Formula & Case & Theory & Remark & Defect level above the Al$_{0.25}$Ga$_{0.75}$N VBM for a change of charge from +1 to 0 with atoms frozen in the initial-state geometry [eV] & Reorganization energy in the final charge state, q = +1 → 0 [eV] & Defect level above the Al$_{0.25}$Ga$_{0.75}$N VBM for a change of charge from 0 to +1 with atoms frozen in the initial-state geometry [eV] & Reorganization energy in the final charge state, q = 0 → +1 [eV] & ΔQ between the relaxed geometries of charge states +1 and 0 [amu^½ Å] \\
\hline
an O vacancy near the interface of Al2O3 on Al0.25Ga0.75N(0001) & 3.2 Å into the amorphous Al2O3 from interface 2, the N face, (000-1), of Al0.25Ga0.75N against Al2O3, at a site bonded to 3 Al & HSE06 & one site in one model; this method missed its lab check & 4.30 & 0.88 & 2.07 & 1.35 & 2.3 \\